With r2SCAN+rVV10, we obtain for the reaction C4H10N* → C4H9N + H* at a full inhibitor layer of butylamine (bound by BuNH2 → C4H10N* + ½ H2; 5.9 per nm²) on Mo (110), bare (1.54 nm² cell) a Bader charge of the reacting C atom at the transition state of 0.22 e, a Bader charge of the reacting N atom at the transition state of -1.25 e and a Bader charge of the reacting H atom at the transition state of -0.28 e.
With r2SCAN+rVV10, we obtain for the reaction Ru(EtCp)2 → C14H17Ru* + H* (by C-H scission; Ru(EtCp)2 = bis(ethylcyclopentadienyl)ruthenium) at a full inhibitor layer of ethanol (bound by EtOH → C2H5O* + ½ H2; 4.7 per nm²) on Cu (111), bare (1.48 nm² cell) (remark: an unconfirmed saddle; the inhibitors move aside, over an unknown barrier) a Bader charge of the reacting C atom at the transition state of -0.17 e and a Bader charge of the reacting H atom at the transition state of -0.13 e.
With r2SCAN+rVV10, we obtain for the reaction Ru(EtCp)2 → C14H17Ru* + H* (by C-H scission; Ru(EtCp)2 = bis(ethylcyclopentadienyl)ruthenium) at a full inhibitor layer of hexamethyldisilazane (bound by SiMe3(NHSiMe3) → Si2C6H18N* + ½ H2; 1.9 per nm²) on bare Ru(0001) (1.57 nm² cell) a Bader charge of the reacting C atom at the transition state of -0.16 e and a Bader charge of the reacting H atom at the transition state of -0.06 e.
With r2SCAN+rVV10, we obtain for the reaction O-SiH2(NEt2)* + NH2 → O-SiH2(NEtCHMe)* + NH3 (hydrogen abstraction by a radical; following O-H* + SiH2(NEt2)2 → O-SiH2(NEt2)* + HNEt2; the grafted Si is bonded to one O of the surface) on (101) surface of α-cristobalite SiO<sub>2</sub> with 4.9 Q³ silanols per nm² (1.63 nm² cell) (remark: charges from the smooth valence density) a Bader charge of the reacting C atom at the transition state of 0.24 e, a Bader charge of the reacting H atom at the transition state of 0.19 e and a Bader charge of the reacting N atom at the transition state of -0.97 e.
Calculations on the reaction Hf(NMe2)4 → C8H23HfN4* + H* (by C-H scission; Hf(NMe2)4 = tetrakis(dimethylamido)hafnium) at a full inhibitor layer of hexamethyldisilazane (bound by SiMe3(NHSiMe3) → Si2C6H18N* + ½ H2; 2.0 per nm²) on W (110), bare (1.48 nm² cell) with r2SCAN+rVV10 (remark: an unconfirmed saddle; the inhibitors move aside, over an unknown barrier) yield a Bader charge of the reacting C atom at the transition state of 0.49 e and a Bader charge of the reacting H atom at the transition state of -0.33 e.
Calculations on the reaction H(g) + CH3* → CH2* + H2(g) (abstraction by a radical) at a surface C atom on otherwise H-terminated 4H-SiC(000-1) (a neighbouring C bears H, 0.98 nm² cell) with r2SCAN+rVV10 yield a Bader charge of the reacting C atom at the transition state of -0.07 e.